Simulation summary

the KAuS3(001) surface in C2/c, #15 (3.4 Å thick film) was studied in AM05, where its electron affinity χ equals 2.35 eV.

Pd_Bi^× in Bi2Pd in Fm-3m, #225 (24-atom supercell) was studied in DFT-LDA, where its DOS near EF (about ±0.4 eV) equals 0.461 states/eV per atom.

Within r2SCAN meta-GGA, the BaFe2Se4(100) surface in I4/m, #87 (3.8 Å thick film) is found to have a magnetization M of 0.86 μB/atom.

The (100) surface of Ba2Mn3As2O2 in I4/mmm (3.9 Å film) was studied in DFT (PBEsol) (remark: not the ground state), where its magnetization M equals 1.23 μB/atom.

Within r2SCAN meta-GGA, Co6Fe3Al2In in Immm is found to have an average distance from In to its 8 nearest neighbors of 2.553 Å.

Within B1WC, Cd2Hg4Se3S3 in P1 (remark: doubtful: it includes the strain energy of another functional's geometry) is found to have a mixing energy relative to CdHg2Se3 and CdHg2S3 in the Cc structure of 6.991 meV/atom.

ReO3-type CaZrF6 was studied in HSE06 hybrid DFT, where its mean atomic volume equals 19.5 Å^3/atom.

MoNiAs in P-62m, #189 was studied in DFT (PBEsol), where its C33 equals 324.9 GPa, its C44 equals 99.25 GPa, its Poisson's ratio from the Hill-averaged bulk and shear moduli equals 0.331, its longitudinal wave speed cL in a polycrystal equals 6.020 km/s, its polycrystalline shear wave velocity equals 3.028 km/s and its elastic Debye temperature θD equals 428.2 K.